Simulation summary

Task: estimate the r²SCAN with HSE06 band edges result for Ho(Ca) in Sr6CaHfB6O18 [R-3, rhombohedral].
Answer: emission linewidth at room temperature for hole capture by the 0 charge state 0.80 eV

Task: estimate the r²SCAN with HSE06 band edges result for S(F) in Mg2SeO3F2 [Pnma, orthorhombic].
Answer: emission linewidth at room temperature for electron capture by the 0 charge state 0.63 eV

Task: estimate the r²SCAN with HSE06 band edges result for Al vacancy in GaAlP2 [I-42d] (remark: further charges may be stable).
Answer: emission linewidth at room temperature for hole capture by the -2 charge state 0.23 eV

Q: What does r²SCAN with HSE06 band edges give for Li(Ca) in CaGe2O5 [Pbam, orthorhombic] (remark: further charges may be stable)?
A: The emission linewidth at room temperature for electron capture by the 0 charge state is 0.71 eV.

Q: What does r²SCAN+rVV10 with HSE06 band edges give for V(Se) in SrRa2Se3 [P-3m1, trigonal] (2d site at (1/3, 2/3, 0.85)) (remark: further charges may be stable)?
A: The emission linewidth at room temperature for hole capture by the +1 charge state is 0.42 eV.

Q: What does r²SCAN+rVV10 with HSE06 band edges give for O on F's site in BaSb2F12 [P-1] (site 2i at 0.13 0.46 0.85) (remark: further charges may be stable)?
A: The emission linewidth at room temperature for hole capture by the -1 charge state is 0.77 eV.

Task: estimate the r²SCAN with HSE06 band edges result for N(O) in tetragonal TaYBa2O6 (atomic position 4e: 0, 0, 0.26) (remark: further charges may be stable).
Answer: emission linewidth at room temperature for electron capture by the 0 charge state 0.69 eV

Q: What does r²SCAN with HSE06 band edges give for V(La) in GaLaSrO4 [I4mm, tetragonal]?
A: The emission linewidth at room temperature for electron capture by the -2 charge state is 0.65 eV.